With r2SCAN+rVV10, we obtain for HgBa2As2 in Pmm2, orthorhombic a ρ of 6.45 g/cm^3, an E_hull (compound itself excluded from the hull) of 67 meV per atom and an E_coh per atom of 3.29 eV atom⁻¹.
Calculations on Al2GaZr in I4/mmm, tetragonal with r²SCAN yield a r2SCAN square-wire resistivity ρ (w = 8 nm, T = 300 K) of 27.2 μΩ cm.
Calculations on CsCuSe in Cmcm (element: Cs) with PET-MAD, harmonic (on a structure that the potential relaxed and DFT didn't) yield a lowest Γ-point optical phonon frequency from a machine-learned potential (negative if imaginary) of 22 cm^-1, a ML-potential frequency of the top Gamma-point phonon excluding the LO shift of 303 cm^-1, a lowest phonon frequency at cell-doubling wavevectors from a machine-learning potential (negative if imaginary) of 17 cm^-1, a most negative phonon frequency (MLIP, 0 if no imaginary modes) of 0 cm^-1, a highest phonon frequency from a machine-learned interatomic potential of 305 cm^-1 and an average phonon frequency from a machine-learning interatomic potential of 106 cm^-1.
Calculations on Heusler GaVRu2 with r²SCAN yield a net spin moment of 0.00 Bohr magnetons per atom.